Simulation summary

SrLa2Zn (space group P4/mmm) / r2SCAN meta-GGA / average QTAIM charge of Sr 0.95 e / average QTAIM charge of La 0.28 e / average QTAIM charge of Zn -1.51 e